Within DFT (PBEsol), CdMg3SSeTe2 [Pmm2] (remark: doubtful) is found to have a m_h* (harmonic average over directions) of 0.389 m_e.

wurtzite gallium(III) nitride [P63mc] was studied in hybrid DFT (HSE06), where its theoretical energy gap equals 2.94 eV. In experiments on GaN (P63mc), the band gap is 3.4 eV (bulk).

Within DFT (PBEsol), ordered Hf0.5Zr0.5O2 [I41/a] is found to have a volume of 10.9 A^3/atom.

Within WC, Ga substituting for Si (site 2 of 4) in PtPdSi2 [Cc] (12.5% Ga) is found to have a mean density of states in a window of roughly ±0.4 eV centred on E_F of 0.251 states/eV per atom.